amorphous Si3N4 film surface with NH2 and NH site densities of 4.3 and 4.3 nm⁻², respectively, reaction Mo(C6H6)2 → Mo(C6H6)* + C6H6 at a full inhibitor layer of acetylacetone (enol) (bound by Hacac + NH2* → C5H7O2* + NH3; 3.4 per nm²), less one molecule per cell,, slab cell with a surface area of 1.16 nm² by r2SCAN+rVV10 (remark: not checked against measurements; an unconfirmed saddle; its edge-sharing tetrahedra may be unusually reactive; one patch of a glass that a learned potential made; the slab has a lower form) => activation barrier (from the adsorbed state) 2.45 eV
methylated amorphous SiO2 (a model of SiOCH), with 2.8 Si-CH3 and 1.4 OH per nm², carrying the product of O-H* + Mo(cht)(CO)3 → O-Mo(CO)3(cht·H)*, reaction Mo(CO)3(cht·H)* + H2 → MoH(CO)3* + cht·H2, supercell area 1.45 nm², p_gas = 10 Pa by transition-state theory on optB88-vdW//r2SCAN+rVV10 (remark: not checked against measurements; a higher saddle may lie on the way; one patch of a glass that a learned potential made; the precursor's own reaction is doubtful; the slab may have a lower form; with estimated vibrations) => Arrhenius activation energy of the reaction from the adsorbed state (250 °C) 1.02 eV, log10 of the rate constant of the reaction from the adsorbed state in s⁻¹ (250 °C) 0.2, log10 of the reverse rate constant in s⁻¹ (250 °C) 3.2, log10 of the reaction probability per collision (250 °C) -12.6
TiN(100) (clean surface), reaction AlHMe2 → C2H6Al* + H* (by C-H scission, on the surface's metal atoms; AlHMe2 = hydridodimethylaluminium) at a full inhibitor layer of butanethiol (bound by BuSH → C4H9S* + ½ H2; 5.6 per nm²), less one molecule per cell,, supercell area 1.78 nm², p_gas = 10 Pa by transition-state theory on r2SCAN+rVV10 (remark: not checked against measurements; assumes that the H is carried off; from a constrained structure, not a true saddle; other bonds change too; the inhibitors move aside, over an unknown barrier; the reference layer relaxed to a lower form; with estimated vibrations) => log10 of the net rate per site in s⁻¹, ignoring competing reactions (150 °C) -3.9, log10 of the net rate per site in s⁻¹, ignoring competing reactions (250 °C) -3.6, log10 of the net rate per site in s⁻¹, ignoring competing reactions (350 °C) -3.4
amorphous HfO2 surface bearing 6.7 OH groups per nm², diethylzinc adsorbed, slab cell with a surface area of 1.19 nm² by transition-state theory on r2SCAN+rVV10 (remark: not checked against measurements; one patch of a glass that a learned potential made) => Arrhenius activation energy of molecular desorption (250 °C) 0.98 eV, log10 of the prefactor of molecular desorption in s⁻¹ (250 °C) 17.2, log10 of the rate constant of molecular desorption in s⁻¹ (150 °C) 5.5, log10 of the rate constant of molecular desorption in s⁻¹ (250 °C) 7.8, log10 of the rate constant of molecular desorption in s⁻¹ (350 °C) 9.3, log10 of the rate constant of molecular desorption in s⁻¹ (450 °C) 10.3
bare W(110) slab, reaction C2H5S* → C2H4 + SH* at a full inhibitor layer of diethyl disulfide (bound by Et2S2 → 2 C2H5S*; 2.7 per nm²), slab cell with a surface area of 1.48 nm² by rev-vdW-DF2//r2SCAN+rVV10 (remark: r2SCAN+rVV10 missed its lab check on layers' densities and losses; the product isn't quite the equation's) => reaction energy (to the adsorbed products) 1.11 eV, reaction energy (to the separated products) 1.07 eV
bare Ru(0001), reaction Si(OH)(OtBu)3 → C12H27O4Si* + H* (by O-H scission; Si(OH)(OtBu)3 = tris(tert-butoxy)(hydroxy)silane) at a full inhibitor layer of aniline (bound by aniline → C6H6N* + ½ H2; 1.9 per nm²), 1.57 nm² cell, gas at 10 Pa by transition-state theory on r2SCAN+rVV10 (remark: not checked against measurements; with estimated vibrations) => Arrhenius activation energy of the reaction from the adsorbed state (250 °C) 0.58 eV, log10 of the prefactor of the reaction from the adsorbed state in s⁻¹ (250 °C) 13.5, log10 of the rate constant of the reaction from the adsorbed state in s⁻¹ (250 °C) 7.9, log10 of the reverse rate constant in s⁻¹ (250 °C) 5.8, log10 of the reaction probability per collision (250 °C) 0.0
bare Cu(111) slab, reaction Ru(tmm)(CO)3 → Ru(tmm)(CO)2* + CO* (Ru(tmm)(CO)3 = tricarbonyl(trimethylenemethane)ruthenium) at a full inhibitor layer of CF3COOH (bound by CF3COOH → C2O2F3* + ½ H2; 6.1 per nm²), supercell area 1.48 nm², p_gas = 10 Pa by transition-state theory on optB88-vdW//r2SCAN+rVV10 (remark: not checked against measurements; a surface atom is drawn up, over an unknown barrier; an unconfirmed saddle; with estimated vibrations) => log10 of the rate constant of the reaction from the adsorbed state in s⁻¹ (250 °C) -4.9
bare Mo(110) slab, H2 adsorbed on a full inhibitor layer of butanoic acid (bound by nPrCOOH → C4H7O* + O* + ½ H2; 3.9 per nm²), slab cell with a surface area of 1.54 nm² by RPBE//r2SCAN+rVV10 (remark: r2SCAN+rVV10 missed its lab check on layers' densities and losses) => molecular adsorption energy (negative if bound) 0.37 eV
amorphous MoO3, OH coverage 4.1 nm⁻² (native MoOx model), reaction [C6H6N]* + Ru(tmm)(CO)3 → [C6H6N]Ru(tmm)(CO)2* + CO (Ru(tmm)(CO)3 = tricarbonyl(trimethylenemethane)ruthenium) at a full inhibitor layer of aniline (bound by aniline + OH* → C6H6N* + H2O; 2.7 per nm²), less one molecule per cell,, slab cell with a surface area of 1.46 nm² by HSE06-D3(BJ)//r2SCAN+rVV10 (remark: not checked against measurements; a structure isn't fully relaxed; from a constrained structure, not a true saddle; one patch of a glass that a learned potential made) => transition-state energy (relative to the separated reactants) 1.18 eV, activation barrier (from the adsorbed state) 2.27 eV